Calculations on SrTiO3 [P4mm] (+1.6% biaxial strain in the (001) plane) with GGA-PBE (remark: doubtful: the cell's symmetry or starting geometry may have kept it from a lower structure) yield a mean in-plane stress (negative in compression) of 4.747 GPa.